Calculated properties

formula & space group & system & functional & remark & result \\
\hline
amorphous SiO2 with one OH group to six Si (modelled as Si36O75H6) & - & reaction Si-O + CH3OH → Si-OCH3 + H-O of one molecule with one Si-O bond, at one 1.62 Å bond picked as typical, with the attacked Si bonded to 4 O, and the leaving O to 2 Si at an angle of 128° to the bond, in the product & r2SCAN+rVV10 & the glass is a bond-switching model & net charge on the attacked Si by Bader partitioning 3.26 e; Bader effective charge of the departing O atom -1.48 e; AIM charge on the oxygen atom from the reactant molecule -1.40 e; transferred-H Bader charge 0.66 e \\
germanium (100)-(2×1) surface, dimer dangling bonds each saturated by one H & - & reaction Ge-H* + Ti(NMe2)4 → Ge-NMe2* + TiH(NMe2)3 (ligand's swap with surface hydrogen), 1.28 nm² cell & HSE06-D3(BJ)//r2SCAN+rVV10 & not checked against measurements; a lower path may exist & activation energy (largest minimum-to-saddle rise) 1.01 eV; E$_{TS}$ relative to separated reactants 0.18 eV; reverse barrier height with respect to an intermediate 0.20 eV; overall barrier height, largest energy difference between any state and a later, higher one, counting desorption 1.62 eV \\
single Ir adatom at a B-type step on Ir(111) with 50% Co in the edge row, at every other site & - & - & transition-state theory on r2SCAN+rVV10 with PBEsol's prefactor & this method missed its lab check on barriers; the adatom is metastable, as it's lower once it enters or rearranges the surface; the added element's arrangement is assumed & hopping rate per path for step descent at 25 °C 0.23 s⁻¹; hopping rate per path for step descent at 100 °C 91 s⁻¹; hopping rate per path for step descent at 250 °C 82000 s⁻¹; hopping rate per path for step descent at 400 °C 3.6e+06 s⁻¹ \\
the gas-phase dissociative electron attachment e⁻ + Ti(MeCp)H3 → TiH3⁻ + MeCp & - & - & PBE0-D3(BJ)//ωB97X-D3(BJ) & not checked against measurements & thermochemical threshold at 0 K 2.67 eV \\
monoclinic zirconium oxide & P2$_{1}$/c & lanthanum incorporated on the zirconium sublattice, charge +2, spin 3/2, about C1 symmetry, nucleus: Zr with 7 O at 2.01 to 2.35 Å, 7.51 Å from the atom with the most spin & PBEsol on HSE06 geometries & a lower, rearranged state exists; the isotropic part is numerically unsure by about 3 MHz; the isotropic part lacks core polarization & ⁹¹Zr isotropic hyperfine coupling constant 3.16 MHz \\
single Pd atom adsorbed at the B step edge (triangular microfacet) of Cu(111) & - & - & transition-state theory on r2SCAN+rVV10 & this method missed its lab check on barriers & hopping rate per path for step descent at 25 °C 0.11 s⁻¹; hopping rate per path for step descent at 100 °C 45 s⁻¹; hopping rate per path for step descent at 250 °C 43000 s⁻¹; hopping rate per path for step descent at 400 °C 1.9e+06 s⁻¹ \\
gaseous AsH2Me & - & name: methylarsine & binary-encounter-Bethe (BEB) theory on G0W0 levels//ωB97X-D3(BJ) & this method missed its lab check & maximum total ionisation cross section by electron impact 8.29 Å² \\
uncovered amorphous InGaZnO$_{4}$ surface & - & one impact of a neutral 25 eV Cl atom, incident along the normal, on a line that passes 0.86 Å from O 2.0 Å below the top and 1.02 Å from Zn 2.0 Å below the top, slab at 0 K, at the moment of the greatest force on the projectile & r2SCAN molecular dynamics & one trajectory, not a mean; a learned potential made the glass & force acting on the projectile 44.2 eV/Å; separation between the projectile and its nearest O neighbour 1.45 Å; projectile depth below the topmost host atom (negative if above) 1.06 Å; projectile KE 9.27 eV \\